GdAuIn in P$\bar{6}$2m / r²SCAN / mean Bader basin volume (Gd): 18.4 Å³ / mean Bader basin volume (Au): 28.3 Å³ / mean Bader basin volume (In): 23.1 Å³
AuCrSe2 in R-3m / r²SCAN / mean Bader basin volume (Au): 29.1 Å³ / mean Bader basin volume (Cr): 10.6 Å³ / mean Bader basin volume (Se): 25.1 Å³
SrLaON in R3m / r²SCAN / mean Bader basin volume (Sr): 17.6 Å³ / mean Bader basin volume (La): 19.9 Å³ / mean Bader basin volume (O): 16.7 Å³ / mean Bader basin volume (N): 18.4 Å³
La$_{2}$Ni$_{7}$Ga$_{12}$ in P$\bar{6}$ / r²SCAN / mean Bader basin volume (La): 20.8 Å³ / mean Bader basin volume (Ni): 14.4 Å³ / mean Bader basin volume (Ga): 14.9 Å³
CsGdZnO$_{3}$ in Cmcm / r²SCAN / mean Bader basin volume (Cs): 34.6 Å³ / mean Bader basin volume (Gd): 15.0 Å³ / mean Bader basin volume (Zn): 10.9 Å³ / mean Bader basin volume (O): 17.0 Å³
ScZrTa$_{2}$C$_{4}$ in I4/mmm / r²SCAN / mean Bader basin volume (Sc): 8.5 Å³ / mean Bader basin volume (Zr): 10.6 Å³ / mean Bader basin volume (Ta): 11.4 Å³ / mean Bader basin volume (C): 13.0 Å³
NiPt$_{2}$Zn in Cmmm / r²SCAN / mean Bader basin volume (Ni): 10.2 Å³ / mean Bader basin volume (Pt): 17.2 Å³ / mean Bader basin volume (Zn): 9.7 Å³
Cs$_{3}$NaNp$_{2}$O$_{9}$ in P$\bar{3}$m1 / r²SCAN / mean Bader basin volume (Cs): 30.3 Å³ / mean Bader basin volume (Na): 9.7 Å³ / mean Bader basin volume (Np): 13.5 Å³ / mean Bader basin volume (O): 15.2 Å³